We ran r2SCAN on Sr$_{2}$ZnN$_{2}$ (#12) and found that its average distance from the Sr site to its 4 nearest neighbors is 2.605 Å.